Crystal & Space group & System & Theory & Remark & Result \\
\hline
SiC & F$\bar{4}$3m & Ta on Si's site at the Si core of the 30° Shockley partial, Burgers vector 1/6⟨112⟩, line along ⟨110⟩, glide plane (111), core structure: glide set, with its core atoms paired along the line, one defect per 12.3 Å of line & r²SCAN & - & distance between tantalum and its closest atom in the bulk, charge +1 2.02 Å; Löwdin charge of Ta in the bulk, charge state +1 1.25 e \\
Pt$_{2}$Al$_{3}$ & P$\bar{3}$m1 & free-standing 0.44 nm thick (10-10) film, thickness 4 atomic layers, two Al-terminated surfaces, T = 300 K, I ∥ [1$\bar{2}$10] & r²SCAN & not checked against measurements; very sensitive to the Fermi level & width-normalized ballistic conductance 2.03 G₀/nm; Sharvin conductance per unit area 0.359 ×10¹⁵ S/m²; ratio of ballistic conductance per cross-sectional area to that of the bulk 0.742; (σ/τ)/(σ/τ)_bulk at equal constant τ 0.438 \\
Si–Si cleavage through H$_{3}$PO$_{4}$-assisted water attack on Si(SiH$_{3}$)$_{2}$F-SiH$_{3}$ (a molecular model of silicon) in aqueous solution & - & 1 M etchant, 3 more waters treated explicitly, associative channel & LC-ωPBE-D3(BJ)/SMD//B3LYP-D4 & this method missed its lab check; the change with temperature is unreliable & log10 of the Eyring rate constant per bond (s⁻¹) at 80 °C and 1 M etchant -7.1; log10 of the Eyring rate constant per bond (s⁻¹) at 160 °C and 1 M etchant -5.2 \\
F/AlN(0001) at θ = 0.75 F per surface Al & - & C atom (in C2H6In; bonded to 3 H and In, and to Al of the surface) of reacted InMe3 (split into C2H6In (on Al and F) and CH3 (on Al)), θ = 1.00 nm⁻² & r2SCAN ΔSCF on r2SCAN+rVV10 geometries & not checked against measurements; the slab has an unscreened polarization field; other products may be lower & E$_{B}$(C 1s) − E$_{B}$(C 1s, C bonded to 3 H and In in gas-phase InMe3) 1.12 eV; initial-state term of the C 1s BE shift, ref. C bonded to 3 H and In in gaseous InMe3 2.48 eV; final-state contribution to the C 1s core-level shift vs. C bonded to 3 H and In in gas-phase InMe3 -1.36 eV \\
HfO$_{2}$($\bar{1}$11) (monoclinic, clean surface) & - & ordered monolayer of the phosphonic acid C6H2F5O3P (R-PO(OH)2 → RPO3H* + H*, R = pentafluorophenyl, H* on a surface anion) & r2SCAN+rVV10 on rev-vdW-DF2 geometries & not checked against measurements; a small difference, which magnifies errors; at one density or more, protons moved, so the layer isn't quite the equation's product & energy change per molecule added on taking the packing density from 2.29 to 3.44 per nm² (negative if energy is released) -2.8 eV \\
an O vacancy with added 2 H near the interface of amorphous La2O3 on amorphous SiO2 & - & 1.6 Å into the amorphous SiO2 from interface 1 & TASK & one site in one model; one charge is only metastable; the same calculation in HSE06 missed its lab check & E$_{t}$ − E$_{v}$ (+1/0), a-La$_{2}$O$_{3}$ -0.52 eV \\
surface reaction NH$_{3}$_ads + Cl_ads → NH$_{2}$_ads + HCl_ads on Si-terminated Mo$_{5}$Si$_{3}$(110) & - & - & optB88-vdW//rev-vdW-DF2 & the same calculation in rev-vdW-DF2 missed its lab check & reaction barrier referenced to the separately adsorbed reactants 1.58 eV \\
alpha-Ga$_{2}$O$_{3}$ & - & interstitial Mn ($\mathrm{Mn_{i}}$) & DD-RSH-CAM & a lower state may be missing; a further charge may be stable; this method missed its lab check & lowest charge state that is stable 0.00 e \\
Ga atom occupying an Ti site in amorphous TiB$_{2}$ & - & mean value over the sites sampled & PBEsol on r2SCAN geometries & not checked against measurements; a learned potential made the glass & E$_{f}$ of the substitutional defect relative to bulk Ga and bulk Ti 2.81 eV \\
monoclinic ZrO2 & P21/c & interstitial N, net spin 1 μB at charge 0 and 0 μB at charge -1, in a metastable form at charge 0 & DD-r2SCAN & one charge is never the lowest (negative U); such values missed their lab check & lattice relaxation energy in charge state 0, starting from the relaxed structure of charge state -1 1.55 eV; S (q = 0, from the q = -1 geometry) 43; effective vibrational quantum ħΩ at charge 0 along the generalized coordinate Q between charge states 0 and -1 32 meV; lattice relaxation energy in charge state -1, starting from the relaxed structure of charge state 0 1.57 eV; S (q = -1, from the q = 0 geometry) 36; effective vibrational quantum ħΩ at charge -1 along the generalized coordinate Q between charge states 0 and -1 39 meV \\
pre-reactive complex for the protonolysis reaction WCl$_{3}$F$_{2}$ + HF → WCl$_{2}$F$_{3}$ + HCl in the gas phase & - & 2S+1 = 2 & ωB97X-D3(BJ) & - & separation of the hydrogen and chlorine atoms between which the reaction forms a bond 2.32 Å; Mayer bond order of the H–Cl bond formed in the reaction 0.08 \\
pristine Cu(100) & - & surface Cu atom (bonded to 8 Cu, and to Si of the adsorbate; level with the adsorbate-free surface's top heavy atom; one of 2 alike) beside reacted Si2H6 (split into 2 × SiH3 (on Cu)), θ = 0.99 nm⁻² & RPBE ΔSCF on r2SCAN+rVV10 geometries & its lab check passed, but had no case like this; other products may be lower & E$_{B}$(Cu 2p3/2) (E$_{F}$ = 0, calibrated to one experimental line) 932.80 eV; Cu 2p3/2 relative binding energy (substrate line set to zero) -0.01 eV \\